DFT results

- ZnO:H (P6₃mc) with [H] = 8.8×10²⁰ cm⁻³ (2.08% of O sites), ordered neutral dopants, r2SCAN lattice parameters of the pristine host, site symmetry 3m: DFT (r2SCAN) (remark: not checked against measurements; another form is close in energy, and other methods may prefer it) average first-shell distance around hydrogen 2.020 angstrom, magnitude of the H off-centring from the lattice site 0.01 angstrom, average distance from the original host atom to its nearest neighbors before substitution 1.973 angstrom, average relative change in lattice parameter for an unconstrained cell 0.061 %, stress-free strain along c 0.155 %, strain ⊥ c expected on cell optimisation 0.013 %
- amorphous SiO2 with 4.1 OH per nm², p-toluidine adsorbed, 1.45 nm² cell: transition-state theory on rev-vdW-DF2//r²SCAN+rVV10 (remark: not checked against measurements; one patch of a glass that a learned potential made; the slab has a lower form) Arrhenius activation energy E_a,des for desorption of the intact molecule, T = 250 °C 1.00 eV, base-10 logarithm of the rate constant for desorption of the intact molecule in s⁻¹ at 150 °C 6.7, base-10 logarithm of the rate constant for desorption of the intact molecule in s⁻¹ at 250 °C 9.0, base-10 logarithm of the rate constant for desorption of the intact molecule in s⁻¹ at 350 °C 10.5, base-10 logarithm of the rate constant for desorption of the intact molecule in s⁻¹ at 450 °C 11.6
- amorphous mixed oxide of indium, gallium and zinc in the atomic proportions 2:1:1, In atom (bonded to 5 O at 2.08 to 2.24 Å), no defects, quench #4: HSE06 on r²SCAN geometries (remark: such values missed their lab check, which had only other elements; a learned potential made the glass) quadrupole coupling constant C_Q of ¹¹⁵In 373 MHz
- cubic perovskite CsHgCl3, relaxed using the r2SCAN functional: PBEsol + Boltzmann transport with a constant mean free path (remark: not checked against measurements; without dispersion, so weakly bound layers or chains may lie too far apart; its Fermi surface is small, so slight doping could change this greatly; it has a gap, or nearly one, in some functional, so may be no metal) relative resistivity change in a transverse magnetic field (orbital effect, averaged over three axes, B times mean free path of 100 T nm) 3.1 %, relative resistivity change in a transverse magnetic field (orbital effect, averaged over three axes, B times mean free path of 1000 T nm) 81 %, orbital LMR at B × MFP = 100 T nm (mean of three axes) 0.19 %, orbital LMR at B × MFP = 1000 T nm (mean of three axes) 0.80 %